First-principles data

[r2SCAN] half-Heusler TiCoSb (space group F-43m): density = 7.57 g/cm3, signed distance to the hull of all other phases (positive above) = -280 meV per atom, E_coh per atom = 4.64 eV atom⁻¹